Computed values

Task: estimate the r²SCAN+rVV10 result for a regular Ga-O bond near the interface of amorphous HfO2 on amorphous InGaZnO4 (1.4 Å into the amorphous InGaZnO4 from interface 1, total charge 0, reaction: among the atoms of Ga-O + H2, a step that breaks Ga-H, Ga-H and O-H and forms Ga-H, Ga-H and O-H) (remark: one path at one site in one model; a more direct path may be much lower; not checked against measurements).
Answer: relative energy of the transition state (zero: separated neutral site and H₂ gas molecule) 1.77 eV